{"compound": "La23GdCu7AuO48", "space_group": "No. 1", "method": "r2SCAN+U", "remark": "the magnetic order is undecided", "net moment [μB/atom]": 0.09}
{"compound": "HfWSe4Cl2", "space_group": "No. 5", "method": "r2SCAN+rVV10", "net moment [μB/atom]": 0.00}
{"compound": "GaAl2Te3", "space_group": "No. 36", "method": "r2SCAN+D4", "net moment [μB/atom]": 0.00}
{"compound": "Ba32Ga12O", "space_group": "P1", "method": "r2SCAN+rVV10", "net moment [μB/atom]": 0.05}
{"compound": "Zr2O", "space_group": "No. 194", "method": "r2SCAN meta-GGA", "net moment [μB/atom]": 0.00}
{"compound": "BaB4N5H", "space_group": "Pnma", "method": "DFT (PBEsol)", "net moment [μB/atom]": 0.00}
{"compound": "KYZrO4", "space_group": "No. 113", "method": "r2SCAN meta-GGA", "net moment [μB/atom]": 0.00}
{"compound": "Li2MgFe2Ti5N10", "space_group": "No. 8", "method": "r2SCAN meta-GGA", "net moment [μB/atom]": 0.00}
{"compound": "GaSn3I3Br2Cl4", "space_group": "No. 147", "method": "HSE06+D3", "net moment [μB/atom]": 0.00}
{"compound": "PtSnF6", "space_group": "No. 148", "method": "r2SCAN meta-GGA", "net moment [μB/atom]": 0.00}
{"compound": "RbPtSb", "space_group": "No. 198", "method": "r2SCAN meta-GGA", "net moment [μB/atom]": 0.00}
{"compound": "ThCr2Si2-type SrCo2Si2", "space_group": "No. 139", "method": "DFT (PBEsol)", "net moment [μB/atom]": 0.00}
{"compound": "Sr4Zn2Ta2O11", "space_group": "No. 8", "method": "r2SCAN meta-GGA", "net moment [μB/atom]": 0.00}
{"compound": "Zr3C2Te", "space_group": "No. 164", "method": "r2SCAN meta-GGA", "net moment [μB/atom]": 0.00}
{"compound": "CsPt2Ge2", "space_group": "Imma", "method": "r2SCAN meta-GGA", "net moment [μB/atom]": 0.00}
{"compound": "SbS", "space_group": "C2/c", "method": "DFT (PBEsol)", "net moment [μB/atom]": 0.00}
{"compound": "Na2Pt2In", "space_group": "P-3m1", "method": "r2SCAN+rVV10", "net moment [μB/atom]": 0.00}
{"compound": "ZrNiSi", "space_group": "No. 216", "method": "r2SCAN meta-GGA", "net moment [μB/atom]": 0.00}
{"compound": "KTlInAlTe4", "space_group": "P4/nbm", "method": "r2SCAN+rVV10", "net moment [μB/atom]": 0.00}
{"compound": "Mg8Hg3TcTe12", "space_group": "No. 1", "method": "r2SCANh", "net moment [μB/atom]": 0.00}
{"compound": "PaPdGa4Ge", "space_group": "No. 123", "method": "r2SCAN meta-GGA", "net moment [μB/atom]": 0.00}
{"compound": "Ac2ZnO4", "space_group": "P42/ncm", "method": "HSE06 hybrid DFT", "net moment [μB/atom]": 0.00}
{"compound": "DySbO3", "space_group": "No. 62", "method": "r2SCAN meta-GGA", "remark": "4f moments left out", "net moment [μB/atom]": 0.00}
{"compound": "Ti16Ge8O47Se", "space_group": "No. 6", "method": "HSE06 hybrid DFT", "net moment [μB/atom]": 0.00}